DFT results

Crystal	Space group	Case	Method	Nearest-neighbor Ti-Se distance (charge state +2) [Å]	Displacement of Ti from the lattice site in charge state +2 [Å]	Nearest-neighbor Ti-Se distance (charge state +1) [Å]	Displacement of Ti from the lattice site in charge state +1 [Å]	Nearest-neighbor Ti-Se distance (charge state 0) [Å]	Displacement of Ti from the lattice site in charge state 0 [Å]
ordered Mg0.125Zn0.875Se	F-43m	Ti substitutional on Zn, alloy with ordered site occupancy, 4b crystallographic site with 4 adjacent selenium atoms, 2.47 Å away on average	DFT-HSE06	2.41	0.03	2.50	0.03	2.57	0.01